Simulation summary

Within r2SCAN+rVV10, NH3 adsorbed on a full inhibitor layer of aniline (bound by aniline → C6H6N* + ½ H2; 2.7 per nm²) on bare W(110) (1.48 nm² cell) (remark: this method missed its lab check on layers' densities and losses; includes a rearrangement of the surface) is found to have an energy of molecular adsorption, with negative values meaning bound of -0.41 eV.
The reaction HfCl4 → HfCl3* + Cl* at a full inhibitor layer of HCOOH (bound by HCOOH + OH* → CHO2* + H2O; 6.7 per nm²) on non-crystalline HfO2 with 6.7 surface OH groups per square nanometer (slab cell with a surface area of 1.19 nm²) was studied in rev-vdW-DF2//r2SCAN+rVV10 (remark: not checked against measurements; one patch of a glass that a learned potential made; other bonds change too), where its reaction energy before product desorption, relative to the separated reactants equals 0.53 eV.
The reaction Hf(NMe2)4 → C8H23HfN4* + H* (by C-H scission; Hf(NMe2)4 = tetrakis(dimethylamido)hafnium) on bare RuO2(110) slab (slab cell with a surface area of 1.18 nm²) was studied in optB88-vdW//r2SCAN+rVV10 (remark: not checked against measurements; its electronic state is in doubt; r2SCAN+rVV10's magnetism here may be an artefact), where its reaction energy before product desorption, relative to the separated reactants equals -4.68 eV.
Within optB88-vdW//r2SCAN+rVV10, the reaction Hf(NMe2)4 → C8H23HfN4* + H* (by C-H scission; Hf(NMe2)4 = tetrakis(dimethylamido)hafnium) at a full inhibitor layer of butanethiol (bound by BuSH → C4H9S* + ½ H2; 5.9 per nm²), less one molecule per cell, on bare Cu(100) (1.01 nm² cell) (remark: not checked against measurements; a higher saddle may lie on the way; the reference layer relaxed to a lower form) is found to have a TS energy relative to separated reactants of 1.74 eV and a ΔE‡ (from the adsorbed state) of 2.68 eV.
The reaction O-H* + MoCl5 → O-MoCl4* + HCl at a full inhibitor layer of (dimethylamino)trimethylsilane (bound by SiMe3(NMe2) + H* → SiC3H9* + C2H7N; 2.7 per nm²) on amorphous MoO3 with 4.1 OH per nm² (a model of molybdenum's native oxide) (1.46 nm² cell, gas at 10 Pa) was studied in transition-state theory on HSE06-D3(BJ)//r2SCAN+rVV10 (remark: not checked against measurements; a product has no bond to the surface, and might desorb; a surface atom is drawn up, over an unknown barrier; an electron may have moved between the precursor and the surface; from a constrained structure, not a true saddle; its electronic state is in doubt; may be too low, as electrons probably enter the slab's coarsely sampled conduction band; one patch of a glass that a learned potential made; the true top may be higher; with estimated vibrations), where its log10 of the net rate per site in s⁻¹ at 250 °C, ignoring competing reactions equals 2.7, its log10 of the net rate per site in s⁻¹ at 400 °C, ignoring competing reactions equals 2.0 and its log10 of the net rate per site in s⁻¹ at 550 °C, ignoring competing reactions equals 1.6.
Within transition-state theory on HSE06-D3(BJ)//r2SCAN+rVV10, TiCl4 adsorbed on a full inhibitor layer of (dimethylamino)trimethylsilane (bound by SiMe3(NMe2) + H* → SiC3H9* + C2H7N; 3.4 per nm²) on non-crystalline TiO2 with 4.1 surface OH groups per square nanometer (1.46 nm² supercell, gas pressure 10 Pa) (remark: not checked against measurements; one patch of a glass that a learned potential made; with estimated vibrations) is found to have a log₁₀ of the equilibrium fractional surface coverage of the undissociated molecule at 250 °C, reactions excluded of -2.0.
Within transition-state theory on optB88-vdW//r2SCAN+rVV10, the reaction C2H5S2* → C2H4 + HS* + S* at a full inhibitor layer of 1,2-ethanedithiol (bound by ethanedithiol → C2H5S2* + ½ H2; 3.2 per nm²) on clean (0001) facet of Ru (slab cell with a surface area of 1.57 nm²) (remark: r2SCAN+rVV10 missed its lab check on layers' densities and losses; with estimated vibrations) is found to have an Arrhenius activation energy Ea,f of the forward step, T = 250 °C of 0.09 eV, a log10 k_fwd (k_fwd in s⁻¹) at 250 °C of 13.0 and a log₁₀ of the forward reaction rate per surface site (s⁻¹) at 250 °C, back reaction ignored of 12.7.
Within transition-state theory on r2SCAN+rVV10, the reaction Mo(CO)6 → Mo(CO)5* + CO* at a full inhibitor layer of hexanethiol (bound by HexSH → C6H13S* + ½ H2; 5.9 per nm²) on bare Mo(110) (1.54 nm² cell, gas at 10 Pa) (remark: not checked against measurements; a structure isn't fully relaxed; from a constrained structure, not a true saddle; the final products' energy is unknown; the inhibitors move aside, over an unknown barrier; the top may be a constrained point on the way into the layer; with estimated vibrations) is found to have a log10 of the net rate per site in s⁻¹ at 150 °C, ignoring competing reactions of -56.1, a log10 of the net rate per site in s⁻¹ at 250 °C, ignoring competing reactions of -45.5 and a log10 of the net rate per site in s⁻¹ at 350 °C, ignoring competing reactions of -38.2.
Within transition-state theory on r2SCAN+rVV10, the reaction Ge-H* + Ru(EtCp)2 → Ge-Ru(EtCp)* + EtCpH (Ru(EtCp)2 = bis(ethylcyclopentadienyl)ruthenium) at a full inhibitor layer of (dimethylamino)trimethylsilane (bound by SiMe3(NMe2) + H* → SiC3H9* + C2H7N; 3.3 per nm²), less one molecule per cell, on Si0.5Ge0.5(100) with OH on the Si end and H on the Ge end of each dimer, placed on alternate sides of the row (1.22 nm² supercell, gas pressure 10 Pa) (remark: not checked against measurements; a higher saddle may lie on the way; from a constrained structure, not a true saddle; one random arrangement of the alloy; with estimated vibrations) is found to have a log10 of the pre-exponential factor for the reaction from the adsorbed state in s⁻¹ at 250 °C of 13.5 and a lg(k/s⁻¹) for the reaction starting from the adsorbed state, 250 °C of -22.4.
Within transition-state theory on rev-vdW-DF2//r2SCAN+rVV10, Mo(CO)6 adsorbed on a full inhibitor layer of 1,3-dimethylimidazol-2-ylidene (bound by IMe → C5H7N2* + ½ H2; 3.4 per nm²), less one molecule per cell, on bare TiN(100) slab (1.78 nm² supercell, gas pressure 10 Pa) (remark: not checked against measurements; with estimated vibrations) is found to have a log₁₀ of the equilibrium fractional surface coverage of the undissociated molecule at 250 °C, reactions excluded of -7.5.
Within r2SCAN+rVV10, butanethiol adsorbed on bare NiAl(110) slab (slab cell with a surface area of 0.92 nm²) is found to have a d(S_ads–Ni_surf), shortest of 2.24 angstrom and a net Bader charge on the adsorbed molecule of 0.02 e.
Within rev-vdW-DF2//r2SCAN+rVV10, the reaction O-H* + Ru(acac)2(CO)2 → O-Ru(acac)(CO)2* + Hacac (Ru(acac)2(CO)2 = bis(acetylacetonato)dicarbonylruthenium) at a full inhibitor layer of acetic acid (bound by AcOH + OH* → C2H3O2* + H2O; 0.7 per nm²) on methylated amorphous SiO2 with 2.8 Si-CH3/nm² and 1.4 OH/nm² (model of SiOCH) (slab cell with a surface area of 1.45 nm²) (remark: not checked against measurements; one patch of a glass that a learned potential made; the slab may have a lower form) is found to have a reaction energy before product desorption, relative to the separated reactants of 0.65 eV and an energy of the separated products relative to the separated reactants of 1.47 eV.
The reaction O-[C3H9Si]* + MoO2Cl2 → O-MoOCl2(O[C3H9Si])* at a full inhibitor layer of (dimethylamino)trimethylsilane (bound by SiMe3(NMe2) + H* → SiC3H9* + C2H7N; 2.8 per nm²), less one molecule per cell, on hydroxylated w-ZnO(0001) with 5.6 bridging OH nm⁻² (slab cell with a surface area of 1.44 nm²) was studied in rev-vdW-DF2//r2SCAN+rVV10 (remark: not checked against measurements; an unconfirmed saddle; other bonds change too; the polar slab has an unscreened field), where its TS energy relative to separated reactants equals 0.16 eV and its ΔE‡ (from the adsorbed state) equals 2.16 eV.
The reaction Hf(NMe2)4 → C8H23HfN4* + H* (by C-H scission, on the surface's metal atoms; Hf(NMe2)4 = tetrakis(dimethylamido)hafnium) at a full inhibitor layer of bis(dimethylamino)dimethylsilane (bound by SiMe2(NMe2)2 → SiC4H12N* + C2H6N*; 1.3 per nm²), less one molecule per cell, on bare cubic TaN(100), distorted (1.54 nm² cell, gas at 10 Pa) was studied in transition-state theory on r2SCAN+rVV10 (remark: not checked against measurements; the ideal slab's distortion is peculiar to this cell; with estimated vibrations), where its Arrhenius activation energy at 250 °C, relative to the adsorbed state equals 0.17 eV, its log10 of the pre-exponential factor for the reaction from the adsorbed state in s⁻¹ at 250 °C equals 13.1, its lg(k/s⁻¹) for the reaction starting from the adsorbed state, 250 °C equals 11.5 and its log10 kr (reverse reaction, kr in s⁻¹) at 250 °C equals 5.9.
Within transition-state theory on optB88-vdW//r2SCAN+rVV10, the reaction Hf(NEtMe)4 → C12H31HfN4* + H* (by C-H scission; Hf(NEtMe)4 = tetrakis(ethylmethylamido)hafnium) on NiSi(010) (bare, space group Pnma, shortest axis b) (2.26 nm² supercell, gas pressure 10 Pa) (remark: r2SCAN+rVV10 missed its lab check on sticking probabilities; the slab has a lower form; with estimated vibrations) is found to have an Arrhenius activation energy at 250 °C, relative to the adsorbed state of 1.06 eV, a lg(k/s⁻¹) for the reaction starting from the adsorbed state, 250 °C of 3.0, a log10 kr (reverse reaction, kr in s⁻¹) at 250 °C of 9.0 and a log10 of the reaction probability at 250 °C of -0.1.
Within transition-state theory on HSE06-D3(BJ)//r2SCAN+rVV10, (cyclopentadienyl)tris(dimethylamido)hafnium adsorbed on Si(110), with one H on each top Si atom (1.25 nm² cell) (remark: not checked against measurements) is found to have a 150 °C rate constant for desorption as the intact molecule, as log10(k/s⁻¹) of 11.5 and a 250 °C rate constant for desorption as the intact molecule, as log10(k/s⁻¹) of 13.0.
The reaction N-H* + RuCp2 → N-Ru(C5H5)* + CpH (RuCp2 = bis(cyclopentadienyl)ruthenium) on non-crystalline Si3N4 with areal densities of 4.3 F and 4.3 NH per square nanometre (slab cell with a surface area of 1.16 nm²) was studied in rev-vdW-DF2//r2SCAN+rVV10 (remark: r2SCAN+rVV10 missed its lab check on barriers; a higher saddle may lie on the way; its edge-sharing tetrahedra may be unusually reactive; one patch of a glass that a learned potential made; the slab has a lower form), where its ΔE‡ (from the adsorbed state) equals 2.42 eV and its TS energy relative to separated reactants equals 1.83 eV.
Within optB88-vdW//r2SCAN+rVV10, the reaction MoCl5 → MoCl4* + Cl* at a full inhibitor layer of butanal (bound by butanal → C4H7O* + ½ H2; 6.1 per nm²) on bare Co(0001) (1.47 nm² cell) (remark: not checked against measurements; an unconfirmed saddle; the adsorbed precursor is ionized, so this holds only at about one per cell; the inhibitors move aside, over an unknown barrier) is found to have a ΔE‡ (from the adsorbed state) of 2.28 eV.
The reaction Hf(NMe2)4 → HfC6H18N3* + C2H5N* + H* (in which further bonds part too; Hf(NMe2)4 = tetrakis(dimethylamido)hafnium) on bare Ta(110) (1.23 nm² cell, gas at 10 Pa) was studied in transition-state theory on optB88-vdW//r2SCAN+rVV10 (remark: r2SCAN+rVV10 missed its lab check on sticking probabilities; crowded by its periodic images; other bonds change too; with estimated vibrations), where its log10 of the net rate per site in s⁻¹ at 150 °C, ignoring competing reactions equals 4.1, its log10 of the net rate per site in s⁻¹ at 250 °C, ignoring competing reactions equals 4.1, its log10 of the net rate per site in s⁻¹ at 350 °C, ignoring competing reactions equals 4.0 and its log10 of the net rate per site in s⁻¹ at 450 °C, ignoring competing reactions equals 4.0.
The reaction O-H* + MoO2Cl2 → O-MoO2Cl* + HCl at a full inhibitor layer of butylsilane (bound by SiH3(nBu) + H* → SiC4H11* + H2; 2.7 per nm²), less one molecule per cell, on non-crystalline Al2O3 with 7.2 surface OH groups per square nanometer (slab cell with a surface area of 1.11 nm²) was studied in r2SCAN+rVV10 (remark: not checked against measurements; a higher saddle may lie on the way; an unconfirmed saddle; one patch of a glass that a learned potential made; the slab has a lower form), where its TS energy relative to separated reactants equals -0.37 eV and its ΔE‡ (from the adsorbed state) equals 0.42 eV.
The reaction Ru(EtCp)2 → C14H17Ru* + H* (by C-H scission, and then H2O leaves to the gas; Ru(EtCp)2 = bis(ethylcyclopentadienyl)ruthenium) at a full inhibitor layer of (dimethylamino)trimethylsilane (bound by SiMe3(NMe2) + H* → SiC3H9* + C2H7N; 2.8 per nm²) on w-CoO(0001) with a bridging OH density of 5.7 × 10¹⁴ cm⁻² (Co native oxide model) (1.40 nm² supercell, gas pressure 10 Pa) was studied in transition-state theory on HSE06-D3(BJ)//r2SCAN+rVV10 (remark: not checked against measurements; from a constrained structure, not a true saddle; the highest top is that of the by-product's leaving; the true top may be higher; with estimated vibrations), where its Arrhenius activation energy at 250 °C, relative to the adsorbed state equals 2.96 eV, its lg(k/s⁻¹) for the reaction starting from the adsorbed state, 250 °C equals -15.4 and its log10 of the reaction probability at 250 °C equals -28.4.
Within rev-vdW-DF2//r2SCAN+rVV10, the reaction O-H* + RuCp2 → O-Ru(C5H5)* + CpH (RuCp2 = bis(cyclopentadienyl)ruthenium) on OH-functionalized 4H-SiC(0001) with one group on each top-layer Si atom (slab cell with a surface area of 0.98 nm²) (remark: r2SCAN+rVV10 missed its lab check on barriers; a lower path may exist; on the hexagonally stacked one of this polytype's two terraces) is found to have a ΔE‡ (from the adsorbed state) of 2.91 eV and a TS energy relative to separated reactants of 2.45 eV.
The reaction Mo(cht)(CO)3 → Mo(cht)(CO)2* + CO (Mo(cht)(CO)3 = tricarbonyl(cycloheptatriene)molybdenum) on amorphous WO3 with 4.1 OH per nm² (a model of tungsten's native oxide) (1.46 nm² cell) was studied in r2SCAN+rVV10 (remark: not checked against measurements; one patch of a glass that a learned potential made; the path was followed in a higher electronic state), where its reaction energy before product desorption, relative to the separated reactants equals 0.57 eV.
Within transition-state theory on rev-vdW-DF2//r2SCAN+rVV10, the reaction O-H* + Ru(EtCp)2 → O-Ru(EtCp)* + EtCpH (Ru(EtCp)2 = bis(ethylcyclopentadienyl)ruthenium) at a full inhibitor layer of aniline (bound by aniline + OH* → C6H6N* + H2O; 3.3 per nm²), less one molecule per cell, on hydroxylated h-La2O3(0001) with 10.0 OH nm⁻² (1.20 nm² supercell, gas pressure 10 Pa) (remark: not checked against measurements; the slab has a lower form; the surface has many forms, and lower ones may exist; with estimated vibrations) is found to have an Arrhenius activation energy at 250 °C, relative to the adsorbed state of 2.63 eV, a lg(k/s⁻¹) for the reaction starting from the adsorbed state, 250 °C of -12.5 and a log10 of the reaction probability at 250 °C of -24.2.